Calculated properties

Mn<sub>5</sub>SiV<sub>6</sub> (Immm) / r2SCAN / volume per atom: 13 Å³/atom